Q: What does RPBE//rev-vdW-DF2 give for the reaction CH3OH* → CH3O* + H* on Ni/Si-terminated NiSi(010) (axes b < a < c) (remark: not checked against measurements)?
A: The reaction energy (each species adsorbed separately) is -0.95 eV.